Calculated properties

An ordered monolayer of the phosphonic acid C8H19O3P (R-PO(OH)2 → RPO3* + H2, R = octyl) on unmodified gold (111) (areal density 3.92 nm⁻², 2-molecule supercell) was studied in optB88-vdW on rev-vdW-DF2 geometries (remark: not checked against measurements; noisy by about 0.05 eV; without the herringbone reconstruction), where its bare-surface work function Φ_0 equals 5.51 eV. An O atom (in ClMoO2; bonded to Mo) of reacted MoO2Cl2 (split into ClMoO2 (on F, O and Zn) and Cl (on Zn)) on fluorinated wurtzite ZnO(10-10), with 11.9 F per nm² (surface coverage 0.75 nm⁻²) was studied in r2SCAN on r2SCAN+rVV10 geometries (remark: the surface is metastable, as it has a lower form; other products may be lower; less sure, as electrons probably drifted into a level that the hole pulls down), where its QTAIM charge of O in the presence of the core hole, including the hole's charge equals -0.47 e and its gain in QTAIM electron population of the adsorbate due to the core hole (exaggerates the charge transfer) equals 0.38.